r²SCAN predicts that orthorhombic K2Mg3SiP4 (C222, no. 21) has a formation energy per atom of -0.69 eV atom⁻¹.